With PBEsol, we obtain for Li4CuAsF3 (P6/mmm) (+2.25% uniaxial strain along [0001]) a density of states within about 0.2 eV of the Fermi energy of 0.454 states/eV per atom.